First-principles data

Compound & System & Theory & Distance between Ga and its 5th closest O neighbour [angstrom] & Bond-stretching force constant k between Ga and its 5th closest O atom [eV/Å²] & Distance between Ga and its 6th closest O neighbour [angstrom] & Bond-stretching force constant k between Ga and its 6th closest O atom [eV/Å²] \\
\hline
rutile tin(IV) oxide & Ga-on-Sn substitution, charge +1 & HSE06 hybrid DFT & 2.06 & 1.0 & 2.31 & 0.4 \\